- Au$_{2}$SiTe$_{4}$ (space group I-42m), (101)-oriented surface, 10.4 Å thick film: r²SCAN average nearest-neighbour interatomic distance 2.562 angstrom, film thickness measured between the outermost atomic centers 9.354 angstrom, shortest nearest-neighbor distance 2.490 angstrom
- Mg$_{2}$ZnN$_{2}$ (space group C2/m), (100)-oriented surface, 4.6 Å thick film: r²SCAN average nearest-neighbour interatomic distance 2.005 angstrom, film thickness measured between the outermost atomic centers 3.722 angstrom, shortest nearest-neighbor distance 1.958 angstrom
- CaCu$_{4}$Zn$_{2}$, (101) slab, thickness t ≈ 8 Å (ordered-cell indices), Mn substitution at the outermost Cu sites: GGA-PBEsol average nearest-neighbour interatomic distance 2.510 angstrom, vertical distance between the top and bottom atoms 6.499 angstrom, distance from a substituent to the closest unsubstituted atom of the slab 2.581 angstrom
- MoRh4 (space group I4/m), (110) surface, 12.8 Å film: r²SCAN average nearest-neighbour interatomic distance 2.613 angstrom, film thickness measured between the outermost atomic centers 11.67 angstrom, shortest nearest-neighbor distance 2.556 angstrom
- IrRh$_{3}$Cu$_{3}$ (space group P6$_{3}$/m), (0001)-oriented surface, 6.5 Å thick film: r²SCAN average nearest-neighbour interatomic distance 2.564 angstrom, film thickness measured between the outermost atomic centers 4.312 angstrom, shortest nearest-neighbor distance 2.522 angstrom
- Zr3Fe (space group Cmcm), (100) surface, 8.1 Å film: r²SCAN average nearest-neighbour interatomic distance 2.546 angstrom, film thickness measured between the outermost atomic centers 6.560 angstrom, shortest nearest-neighbor distance 2.403 angstrom
- ordered GaAs$_{0.5}$Sb$_{0.5}$ (space group Pmn2$_{1}$), (100)-oriented surface, 8.3 Å thick film: HSE average nearest-neighbour interatomic distance 2.497 angstrom, film thickness measured between the outermost atomic centers 7.106 angstrom, shortest nearest-neighbor distance 2.432 angstrom
- Zr2TiRuN4 (space group P21/m), (010) surface, 6.4 Å film: r²SCAN average nearest-neighbour interatomic distance 2.008 angstrom, film thickness measured between the outermost atomic centers 5.200 angstrom, shortest nearest-neighbor distance 1.923 angstrom
- LaRuZn (space group P-62m), (10-10) surface, 6.0 Å film: r²SCAN average nearest-neighbour interatomic distance 2.563 angstrom, film thickness measured between the outermost atomic centers 5.021 angstrom, shortest nearest-neighbor distance 2.494 angstrom
- gadolinium oxytelluride (space group I4/mmm), (101)-oriented surface, 11.2 Å thick film: GGA-PBEsol average nearest-neighbour interatomic distance 2.397 angstrom, film thickness measured between the outermost atomic centers 9.534 angstrom, shortest nearest-neighbor distance 2.115 angstrom
- alpha-cristobalite SiO2 (space group P41212), (001) surface, 12.3 Å film: HSE average nearest-neighbour interatomic distance 1.587 angstrom, film thickness measured between the outermost atomic centers 11.49 angstrom, shortest nearest-neighbor distance 1.509 angstrom
- chromium diboride (space group R-3m), (11-20)-oriented surface, 7.2 Å thick film: GGA-PBEsol average nearest-neighbour interatomic distance 1.819 angstrom, film thickness measured between the outermost atomic centers 5.969 angstrom, shortest nearest-neighbor distance 1.633 angstrom
- Ta$_{8}$Sn (space group I4/mmm), (110)-oriented surface, 13.9 Å thick film: r²SCAN average nearest-neighbour interatomic distance 2.821 angstrom, film thickness measured between the outermost atomic centers 11.50 angstrom, shortest nearest-neighbor distance 2.751 angstrom
- Fe$_{2}$CoB$_{2}$ (space group P4/mbm), (101)-oriented surface, 3.8 Å thick film: GGA-PBEsol average nearest-neighbour interatomic distance 1.960 angstrom, film thickness measured between the outermost atomic centers 3.030 angstrom, shortest nearest-neighbor distance 1.769 angstrom
- Al2BP3 (space group Imm2), (100) surface, 3.6 Å film: HSE average nearest-neighbour interatomic distance 2.031 angstrom, film thickness measured between the outermost atomic centers 2.059 angstrom, shortest nearest-neighbor distance 1.883 angstrom
- FeCo$_{2}$Pt$_{5}$Ni$_{2}$ (space group P4/mmm), (110)-oriented surface, 3.8 Å thick film: GGA-PBEsol average nearest-neighbour interatomic distance 2.489 angstrom, film thickness measured between the outermost atomic centers 1.871 angstrom, shortest nearest-neighbor distance 2.384 angstrom